HSE06+D3 predicts that KBC2NH9 (P2_1/c) has a ΔHf of -0.3 eV/atom.
r2SCAN meta-GGA gives BeZnGe2As4 (I-4) a ΔHf of -0.2 eV/atom.
r2SCAN meta-GGA predicts that CsSb2S4 (P-1) has a ΔHf of -0.6 eV/atom.
r2SCAN+rVV10 predicts that AlSiO3 (P-31m) has a ΔHf of -3.0 eV/atom.